interstitial O near the interface of amorphous La2O3 on amorphous SiO2, 5.3 Å into the amorphous La2O3 from interface 1, bonded to 3 La + 1 O at charge +2, bonded to 4 La at charge -2, Fermi level at the VBM of amorphous La2O3, against O2 molecules by DFT (r2SCAN) (remark: one site in one model; includes a wider rearrangement of the stack; the defect moves or rebonds away from this site; not checked against measurements) -> ΔHf (q = -2) 1.24 eV
an O vacancy holding one H in amorphous Ga-Sn-Zn oxide (Ga:Sn:Zn = 1:2:4), mean over sites, Fermi level at the conduction band minimum, against ½O2 and ½H2 by DFT (r2SCAN) (remark: a learned potential made the glass; not checked against measurements; some of its traps are shallow in r2SCAN, and may ionise in a larger cell; at some sites another trap is over 1 eV lower) -> charged-state formation energy (q = -1) 4.31 eV
In-vacancy defect near the Al2O3–In0.5Ga0.5As(001) (cation-terminated) interface, 0.3 Å into the In0.5Ga0.5As from interface 2, the lower cation-terminated (001) face of In0.5Ga0.5As against Al2O3, at a site bonded to 2 As + 3 O, Fermi level at the VBM of In0.5Ga0.5As, against tetragonal In by hybrid DFT (HSE06) (remark: one site in one model; the defect moves or rebonds away from this site; includes a wider rearrangement of the stack; not converged with the cell's size; a hybrid's energy for a metal is a doubtful reference; not checked against measurements) -> ΔHf (q = +1) 2.12 eV
Al(N(CH3)2) adsorbed on Al-terminated NiAl(100) by RPBE//rev-vdW-DF2 (remark: the same calculation in rev-vdW-DF2 missed its lab check) -> energy of formation from Al(s), CH4(g), NH3(g) and H2(g) 1.43 eV
CH2OH adsorbed on Ru(10-15) precovered with 2,3-dimethylbutadiene at 1.2 molecules per nm², 1.69 nm² cell, dmbd: 2,3-dimethylbutadiene by r2SCAN+rVV10//rev-vdW-DF2 (remark: the same calculation in rev-vdW-DF2 missed its lab check on clean surfaces) -> energy of formation from CH4(g), H2O(g) and H2(g) 0.34 eV
CHCCH(CH)O adsorbed on Ir(100) by r2SCAN+rVV10//rev-vdW-DF2 (remark: the same calculation in rev-vdW-DF2 missed its lab check) -> energy of formation from CH4(g), H2O(g) and H2(g) 4.21 eV
CHCHCHCHCH* on Co/Si-terminated CoSi2(110) by RPBE//rev-vdW-DF2 (remark: the same calculation in rev-vdW-DF2 missed its lab check) -> formation energy ΔEf with respect to gaseous CH4 and H2 6.53 eV
SiHI2 adsorbed on Co/Si-terminated CoSi(100) precovered with 3.4 CH2CHCH2 per nm², 1.17 nm² cell by RPBE//rev-vdW-DF2 (remark: the same calculation in rev-vdW-DF2 missed its lab check on clean surfaces; the layer rearranges into a higher form than its reference, and a lower one may exist) -> energy of formation from HI(g), SiH4(g) and H2(g) -0.85 eV, E_ads − E_ads(clean surface), positive if weaker 1.63 eV
N vacancy near the interface of Si3N4 on the polar faces of GaN, a-Si3N4/GaN(000-1) N-face, interface 2, 2.2 Å into the a-Si3N4, site bonded to 3 Si, EF = E_VBM(GaN), N2 molecule reference by DFT (r2SCAN) (remark: one site in one model; a nearby site is lower; a lower state of another sort isn't counted; its rebonding leaves an atom further out short of a bond; not checked against measurements) -> ΔHf (q = +3) -2.18 eV
SiHCl2 adsorbed on Si-terminated tetragonal MoSi2(112) precovered with 2.4 (CH3)3CN per nm², 1.65 nm² cell by RPBE//rev-vdW-DF2 (remark: the same calculation in rev-vdW-DF2 missed its lab check on clean surfaces; the layer rearranges into a higher form than its reference, and a lower one may exist) -> energy of formation from HCl(g), SiH4(g) and H2(g) -0.89 eV
CCHCHCHC bound to the Si-terminated (210) face of TiSi (unit cell with b < c < a) by optB88-vdW//rev-vdW-DF2 (remark: the same calculation in rev-vdW-DF2 missed its lab check) -> formation energy ΔEf with respect to gaseous CH4 and H2 5.87 eV
an O vacancy near the interface of HfO2/SiO2 on Si(001) (model 2), 3.1 Å into the amorphous HfO2 from interface 3, the second interface of SiO2 with HfO2, at a site bonded to 3 Hf, Fermi level at the VBM of Si, against O2 molecules by hybrid DFT (HSE06) (remark: one site in one model; a nearby site is lower; a lower state of another sort isn't counted; includes a wider rearrangement of the stack; not converged with the cell's size; a lower structure may be missing; not checked against measurements) -> ΔHf (q = +2) 4.15 eV
interstitial Si near the interface of SiO2 on Si(001) (model 3), 1.0 Å into the amorphous SiO2 from interface 1, bonded to 3 O at charge +2, bonded to 1 H + 3 Si at charge 0, Fermi level at the VBM of Si, against Si by DFT (r2SCAN) (remark: one site in one model; the defect moves or rebonds away from this site; not checked against measurements) -> ΔHf (q = +1) 2.49 eV
H interstitial (H_i) near the interface, o-Hf0.5Zr0.5O2(100) on a-SiO2, 6.2 Å into the orthorhombic Hf0.5Zr0.5O2 from interface 2, bonded to 1 O at charge +1, bonded to 1 Hf + 1 Zr at charge -1, Fermi level at the VBM of orthorhombic Hf0.5Zr0.5O2, against H2 molecules by DFT (r2SCAN) (remark: one site in one model; its depth differs with its charge; not checked against measurements) -> ΔHf (q = +1) -1.94 eV
atomic nitrogen adsorbed on RuAl(110) exposing both Al and Ru atoms by optB88-vdW//rev-vdW-DF2 (remark: the same calculation in rev-vdW-DF2 missed its lab check) -> formation energy ΔEf with respect to gaseous NH3 and H2 -0.09 eV
interstitial Fe near the interface of Si4O5N2 on Si(001), 0.2 Å into the Si from interface 2, bonded to 1 N + 4 Si at charge +2, bonded to 1 N + 5 Si at charge -1, Fermi level at the VBM of Si, against bcc Fe by hybrid DFT (HSE06) (remark: one site in one model; a hybrid's energy for a metal is a doubtful reference; not checked against measurements) -> ΔHf (q = +1) 1.21 eV, ΔHf (q = 0) 2.37 eV
Hf(cyclo[CCHCHCHCH])(CH3)2Cp adsorbed on Hf/N-terminated HfN(100) by rev-vdW-DF2 (remark: this method missed its lab check) -> formation energy E_f with respect to solid hafnium and gaseous CH4 and H2 8.50 eV
V_N defect in the interface region of Al2O3 on Al0.25Ga0.75N(0001), 1.5 Å into the Al0.25Ga0.75N from interface 1, the Ga face, (0001), of Al0.25Ga0.75N against Al2O3, at a site bonded to 1 Al + 3 Ga, Fermi level at the VBM of Al0.25Ga0.75N, against N2 molecules by hybrid DFT (HSE06) (remark: one site in one model; the defect moves or rebonds away from this site; a lower state of another sort isn't counted; not converged with the cell's size; not checked against measurements) -> ΔHf (q = +3) -2.93 eV
interstitial H near the interface of SiO2 on the polar faces of Al0.25Ga0.75N, 2.6 Å into the Al0.25Ga0.75N from interface 2, the N face, (000-1), of Al0.25Ga0.75N against SiO2, bonded to 1 N at charge +1, bonded to 3 Al at charge -1, Fermi level at the VBM of Al0.25Ga0.75N, against H2 molecules by DFT (r2SCAN) (remark: one site in one model; not checked against measurements) -> ΔHf (q = +1) -1.04 eV
interstitial O near the interface of amorphous Al2O3 on amorphous InGaZnO4, 5.0 Å into the amorphous Al2O3 from interface 2, bonded to 2 Al + 1 O at charge 0, bonded to 3 Al at charge -2, Fermi level at the VBM of amorphous InGaZnO4, against O2 molecules by hybrid DFT (HSE06) (remark: one site in one model; its depth differs with its charge; not checked against measurements) -> ΔHf (q = -2) 5.04 eV
N_O defect near the interface between amorphous HfO2 and the amorphous InGa3Zn2O8 beneath it, 1.9 Å into the amorphous HfO2 from interface 1, at a site bonded to 3 Hf + 1 Zn, Fermi level at the VBM of amorphous InGa3Zn2O8, against N2 molecules and O2 molecules by HISS (remark: one site in one model; includes a wider rearrangement of the stack; not checked against measurements) -> ΔHf (q = +2) -0.94 eV, ΔHf (q = +1) 1.76 eV
N_O defect near the interface between amorphous SiO2 and the amorphous InGaZnO4 beneath it, 6.5 Å into the amorphous InGaZnO4 from interface 1, at a site bonded to 1 Ga + 1 In + 1 Zn, Fermi level at the VBM of amorphous InGaZnO4, against N2 molecules and O2 molecules by DFT (r2SCAN) (remark: one site in one model; includes a wider rearrangement of the stack; its depth differs with its charge; not checked against measurements) -> ΔHf (q = +1) 3.57 eV
cyclo[CCCHCHCH] adsorbed on Si-terminated PtSi(011) (axes b < a < c) precovered with 12.7 Pt per nm², surface cell area 1.58 nm² by r2SCAN+rVV10//rev-vdW-DF2 (remark: the same calculation in rev-vdW-DF2 missed its lab check on clean surfaces; the surface itself rearranges; the layer rearranges into a lower form than its reference; the layer is metastable) -> formation energy ΔEf with respect to gaseous CH4 and H2 7.04 eV, E_ads − E_ads(clean surface), positive if weaker 0.39 eV
CH2C(C)CH2 at Al-terminated ZrAl3(110) (D0₂₃ phase) by rev-vdW-DF2 (remark: this method missed its lab check) -> formation energy ΔEf with respect to gaseous CH4 and H2 4.03 eV
CHC on Al-terminated Ni2Al3(10-11) by RPBE//rev-vdW-DF2 (remark: the same calculation in rev-vdW-DF2 missed its lab check) -> formation energy ΔEf with respect to gaseous CH4 and H2 3.24 eV
interstitial C near the interface of SiO2 on 4H-SiC(1-100), 1.1 Å into the amorphous SiO2 from interface 1, bonded to 1 C + 1 O at charge +2, bonded to 1 O + 2 Si at charge -2, Fermi level at the VBM of 4H-SiC, against graphite by DFT (r2SCAN) (remark: one site in one model; includes a wider rearrangement of the stack; its rebonding leaves an atom further out short of a bond; the defect moves or rebonds away from this site; its depth differs with its charge; not checked against measurements) -> ΔHf (q = +1) 2.56 eV
molecular N2 at an interstitial site in a-Ga-Zn-O (Ga:Zn atomic ratio 1:1), at the edge of a void, where it stays intact as N2 at net charge 0, one N attached to Zn at 2.42 Å and the other with no metal neighbor, electron chemical potential at the CBM, N2 gas reservoir by hybrid DFT (HSE06) (remark: a learned potential made the glass; not checked against measurements; without dispersion; one site in one model) -> charged-state formation energy (q = 0) 0.96 eV
interstitial H near the interface of orthorhombic HfO2(100) on amorphous Al2O3, 0.2 Å into the amorphous Al2O3 from interface 1, bonded to 1 O at charge +1, bonded to 2 Al at charge -1, Fermi level at the VBM of orthorhombic HfO2, against H2 molecules by DFT (r2SCAN) (remark: one site in one model; not checked against measurements) -> ΔHf (q = +1) -2.25 eV
SiF2N(CH3)2* on Si/Ti-terminated Ti5Si3(0001) by rev-vdW-DF2 (remark: this method missed its lab check; the program warned about an electronic state) -> formation energy with gas-phase CH4, NH3, SiH4, HF and H2 molecules as reference -3.53 eV
incoming Al atom adsorbed on Rh(211) with 5.6 Al per nm² already on the surface, surface cell area 1.78 nm² by RPBE//rev-vdW-DF2 (remark: the same calculation in rev-vdW-DF2 missed its lab check on clean surfaces) -> ΔEf (reference: Al(s)) -1.17 eV
Si on C's site near the interface of Al2O3 on 4H-SiC(0001), 3.2 Å into the 4H-SiC from interface 2, the C face, (000-1), of 4H-SiC against Al2O3, at a site bonded to 4 Si, Fermi level at the VBM of 4H-SiC, against Si and graphite by HISS (remark: one site in one model; not checked against measurements) -> ΔHf (q = +2) 3.17 eV, ΔHf (q = +1) 3.01 eV, ΔHf (q = 0) 3.50 eV, ΔHf (q = -1) 6.92 eV, ΔHf (q = -2) 9.12 eV
AlH(CH3) adsorbed on Al/Ir-terminated IrAl(110) precovered with 7.8 CH3 per nm², 1.02 nm² cell by rev-vdW-DF2 (remark: this method missed its lab check on clean surfaces; the surface itself rearranges; the layer rearranges into a higher form than its reference, and a lower one may exist) -> E_f relative to Al(s) and CH4(g) 0.11 eV